Simulation summary

We ran r²SCAN+U on α-Bi2Ti4O11 and found that its bulk modulus K is 127 GPa.

We ran r²SCAN+rVV10 on the osmium silicide OsSi in F-43m and found that its magnetic moment per atom is 0.00 μB/atom.

We ran HSE06 with spin-orbit coupling where it matters, over all directions on PtSiS in P213 and found that its electron effective mass m* is 1.40 mₑ.

When the zinc oxide ZnO in P63mc is calculated with r2SCAN meta-GGA, the formation energy from the elements is -1.63 eV per atom. As measured, ZnO (zincite, P63mc) has a formation enthalpy of -348 kJ/mol (298 K).

When the barium tin telluride BaSn2Te3 in P-3m1 (carriers: both) is calculated with a model fitted to full electron-phonon transport (PBEsol, on bands fitted to HSE06's, with spin-orbit coupling), the highest direction-averaged electron power factor (PF), modelled by a fit to full matrix elements is 5.2 μW/(cm K²) and the highest direction-averaged hole power factor (PF), modeled by a fit to full matrix elements is 4.8 μW/(cm K²).

We ran HSE06 hybrid DFT on ZnB2O4 in I-4 and found that its calculated minimum direct band gap is 7.32 eV, its density is 4.32 g cm⁻³ and its E_hull (compound itself excluded from the hull) is 50 meV per atom. In the lab, ZnB2O4 (phase not stated) shows a density of 4.2 g/cm³ (single crystal).

When the platinum indium sulfide Pt3In2S2 in R-3m is calculated with r2SCAN meta-GGA, the density is 10.77 g cm⁻³, the E_hull (compound itself excluded from the hull) is 129 meV per atom, the cohesive energy is 4.45 eV per atom and the electronic DOS g(E_F) is 0.31 per eV per atom.

We ran r²SCAN+DMFT at 600 K with a fixed double counting, paramagnetic, with an assumed rate for phonons on Fe3CoSi4 in P31 (double counting: fixed, bands: r2scan, kelvin: 600) and found that its ρ(T = 600 K) calculated within DMFT is 393 μΩ-cm and its paramagnetic DMFT Seebeck coefficient at 600 K is -23 μV/K.

When the titanium zinc boride Ti4ZnB6 in Cmmm is calculated with anisotropic Eliashberg theory in r²SCAN, the superconducting transition temperature from anisotropic Eliashberg theory with the r2SCAN functional is 0.0 K.

When the (20-23) surface of Li8Sb in P-3m1 is calculated with r2SCAN meta-GGA, the work function Φ is 2.87 eV.

We ran r²SCAN+U on CaBiFeTiO6 in R3 and found that its formation energy from the elements is -2.47 eV per atom.

We ran HSE06 hybrid DFT on Lu4HfGe2O12 in Pmmn and found that its volume is 11.7 Å³ per atom.

When LiGaSi7P2 in P3m1 is calculated with HSE06 hybrid DFT, the magnetic moment per atom is 0.00 μB/atom.

We ran r²SCAN+rVV10 on the (130) surface of In4GaN5 in Pna21 and found that its surface formation energy is 1.78 J m⁻².

We ran r²SCAN+rVV10 on the potassium sodium copper sulfide KNaCu6S4 in R-3m and found that its static dielectric constant ε_0 is 9.3.

When Ba2CaMg2As2F4 in I4/mmm (wavelength: 193) is calculated with HSE06 hybrid DFT, the index of refraction at λ = 193 nm (HSE06) is 1.17 and the birefringence Δn (λ = 193 nm, HSE06 bands) is 0.253.